Si(OEt)4 adsorbed on hydroxylated monoclinic HfO2(001), with 7.6 bridging OH per nm², coverage 0.95 per nm², intact by r2SCAN+rVV10 (remark: not checked against measurements) => energy of adsorption, negative when adsorption is favorable -1.83 eV
Rh(CH$_{2}$CHCH$_{2}$)(CO)$_{2}$(ads) on (Al,Rh)-terminated RhAl(110) with C$_{2}$H$_{5}$(ads) already present at 4.0 nm⁻², in-plane cell area 1.01 nm² by optB88-vdW//rev-vdW-DF2 (remark: the same calculation in rev-vdW-DF2 missed its lab check on clean surfaces; the layer rearranges into a higher form than its reference, and a lower one may exist) => E$_{ad}$ (negative = bound) -2.27 eV, change in adsorption energy relative to the clean surface (positive = weaker binding) 0.62 eV
HCN on the (111) surface of platinum by RPBE//rev-vdW-DF2 (remark: the same calculation in rev-vdW-DF2 missed its lab check) => E$_{ad}$ (negative = bound) -0.47 eV, formation energy referenced to gas-phase CH$_{4}$, NH$_{3}$ and H$_{2}$ 2.73 eV
Mo(N(CH$_{3}$)$_{2}$)4 on an Mo(321) slab with 5.4 Al per nm² preadsorbed, in-plane cell area 1.67 nm² by r2SCAN+rVV10//rev-vdW-DF2 (remark: the same calculation in rev-vdW-DF2 missed its lab check on clean surfaces) => E$_{ad}$ (negative = bound) -3.03 eV
MoF$_{5}$(ads) on Si-terminated t-MoSi$_{2}$(112) (I precoverage = 5.6 nm⁻²), in-plane cell area 1.24 nm² by r2SCAN+rVV10//rev-vdW-DF2 (remark: the same calculation in rev-vdW-DF2 missed its lab check on clean surfaces; the surface itself rearranges; the layer rearranges into a higher form than its reference, and a lower one may exist; the search may have missed a lower arrangement of the layer) => E$_{ad}$ (negative = bound) -1.41 eV
aniline adsorbed on hydroxylated α-Al2O3(1-102), with 4.1 terminal OH and 4.1 bridging OH per nm², molecularly adsorbed at 0.82 per nm² by ωB97M-V//r2SCAN+rVV10 (remark: not checked against measurements) => energy of adsorption, negative when adsorption is favorable -2.13 eV
Sn(NMe2)4 adsorbed on fluorinated rutile SnO2(110), with 4.7 terminal F and 4.7 bridging F per nm², molecularly adsorbed at 0.78 per nm² by r2SCAN+rVV10 (remark: not checked against measurements; the gap nearly closes, so it's sensitive to the cell and method; depends on the slab's thickness; at best metastable, as a reacted form is lower in r2SCAN+rVV10) => energy of adsorption, negative when adsorption is favorable -1.97 eV
HCOOH adsorbed on Ir(111) with a precoverage of 2.9 PF$_{3}$ nm⁻², in-plane cell area 1.03 nm² by optB88-vdW//rev-vdW-DF2 (remark: the same calculation in rev-vdW-DF2 missed its lab check on clean surfaces) => E$_{ad}$ (negative = bound) -0.81 eV, change in adsorption energy relative to the clean surface (positive = weaker binding) -0.06 eV
AlCl on the (100) surface of rhodium by RPBE//rev-vdW-DF2 (remark: the same calculation in rev-vdW-DF2 missed its lab check) => E$_{ad}$ (negative = bound) -3.31 eV, formation energy with Al(s), HCl(g) and H$_{2}$(g) as reference states -2.97 eV
Si$_{2}$H$_{6}$ on the bare (111) surface of bixbyite Y$_{2}$O$_{3}$, molecularly adsorbed at 0.52 per nm² by ωB97M-V//r2SCAN+rVV10 (remark: not checked against measurements; at best metastable, as a reacted form is lower in r2SCAN+rVV10) => energy of adsorption, negative when adsorption is favorable -1.44 eV
tBuNH2 adsorbed on bare monoclinic ZrO2(-111), coverage 0.75 per nm², intact by ωB97M-V//r2SCAN+rVV10 => energy of adsorption, negative when adsorption is favorable -1.72 eV
WCl$_{5}$ adsorbate on a clean InP(110) substrate, molecularly adsorbed at 0.68 per nm² by ωB97M-V//r2SCAN+rVV10 (remark: the same calculation in r2SCAN+rVV10 missed its lab check) => energy of adsorption, negative when adsorption is favorable -2.07 eV
MgCp2 adsorbed on bare wurtzite ZnO(10-10), coverage 0.75 per nm², intact by HSE06-D3//r2SCAN+rVV10 (remark: not checked against measurements; partly dissociated, with a bond stretched by over 18%) => energy of adsorption, negative when adsorption is favorable -3.28 eV
OH on fluorine-treated anatase TiO$_{2}$(001), terminal F density 4.7 nm⁻², molecularly adsorbed at 0.78 per nm² by RPBE-D3//r2SCAN+rVV10 (remark: not checked against measurements; the real surface's reconstruction is left out) => energy of adsorption, negative when adsorption is favorable -0.74 eV
TSA adsorbed on bare AlN(10$\bar{1}$0), molecularly adsorbed at 1.08 per nm² by RPBE-D3//r2SCAN+rVV10 (remark: not checked against measurements; at best metastable, as a reacted form is lower in r2SCAN+rVV10) => energy of adsorption, negative when adsorption is favorable -1.22 eV
surface-bound CH$_{3}$CH(CH$_{3}$)CH$_{3}$ on aluminum-terminated NiAl(100) by optB88-vdW//rev-vdW-DF2 (remark: the same calculation in rev-vdW-DF2 missed its lab check) => E$_{ad}$ (negative = bound) -0.45 eV, reaction energy of formation from gaseous CH$_{4}$ and gaseous H$_{2}$ 1.45 eV
TaCl$_{5}$ on Si-terminated TaSi$_{2}$(10$\bar{1}$2) with a preadsorbed N(CH$_{3}$)$_{2}$ density of 3.9 × 10¹⁴ cm⁻², in-plane cell area 1.53 nm² by rev-vdW-DF2 (remark: this method missed its lab check on clean surfaces) => E$_{ad}$ (negative = bound) -0.65 eV
RuCp2 adsorbed on GaAs(110), with one OH on each top Ga and one H on each top As, molecularly adsorbed at 0.74 per nm² by r2SCAN+rVV10 (remark: not checked against measurements; the surface is metastable, as it has a lower form) => energy of adsorption, negative when adsorption is favorable -0.66 eV
C2H5OH adsorbed on bare Ru(10$\bar{1}$0), molecularly adsorbed at 1.09 per nm² by rev-vdW-DF2 (remark: the same calculation in r2SCAN+rVV10 missed its lab check) => energy of adsorption, negative when adsorption is favorable -1.02 eV
Co(CH$_{2}$CHCH$_{2}$)(CO)$_{3}$ adsorbed on the mixed cobalt/silicon-terminated (100) face of CoSi already covered with 5.1 iodine atoms per square nanometer, in-plane cell area 1.56 nm² by r2SCAN+rVV10//rev-vdW-DF2 (remark: the same calculation in rev-vdW-DF2 missed its lab check on clean surfaces; the slab's lower magnetic state isn't used) => E$_{ad}$ (negative = bound) -0.45 eV
AlMe2(OiPr) adsorbed on Si(111), with one CH3 on each top Si atom, coverage 0.87 per nm², intact by rev-vdW-DF2//r2SCAN+rVV10 (remark: not checked against measurements; counts from the monomer, though the vapour can be largely dimers) => energy of adsorption, negative when adsorption is favorable -0.46 eV
WF$_{6}$ adsorbed on GaN(0001) with 3/4 of the surface Ga atoms capped by H, molecularly adsorbed at 0.95 per nm² by HSE06-D3//r2SCAN+rVV10 (remark: not checked against measurements; the slab has an unscreened polarization field; a bond of the surface opens) => energy of adsorption, negative when adsorption is favorable -0.93 eV
SiH3(NMe2) adsorbed on α-cristobalite SiO2(101) with 4.9 Si-H per nm², molecularly adsorbed at 0.61 per nm² by RPBE-D3//r2SCAN+rVV10 (remark: not checked against measurements) => energy of adsorption, negative when adsorption is favorable -0.36 eV
trimethylindium molecule adsorbed on the bare (110) surface of InAs, molecularly adsorbed at 0.64 per nm² by ωB97M-V//r2SCAN+rVV10 (remark: the same calculation in r2SCAN+rVV10 missed its lab check; partly dissociated, with a bond stretched by over 18%; at best metastable, as a reacted form is lower in r2SCAN+rVV10) => energy of adsorption, negative when adsorption is favorable -1.29 eV